DD-RSH-CAM gives boron at an interstitial site (B_i) in monoclinic arsenic(III) telluride (remark: this charge state isn't settled) a distance from the B atom to its nearest neighbour, As (charge +3) of 2.05 Å and a distance from the B atom to its nearest neighbour, As (charge +1) of 2.05 Å.
HSE predicts that boron on the gallium site (B_Ga) in CuAu-ordered Ga0.5Al0.5As (alloy with an ordered atomic arrangement) has a distance from the B atom to its nearest neighbour, As (charge 0) of 2.16 Å and a displacement of the B atom from the lattice site (charge 0) of 0.01 Å.
r2SCAN+rVV10 gives boron at an interstitial site (B_i) in ordered In0.75Al0.25As (#215) (alloy with an ordered atomic arrangement) a distance from the B atom to its nearest neighbour, As (charge +3) of 2.08 Å and a distance from the B atom to its nearest neighbour, As (charge +1) of 1.85 Å.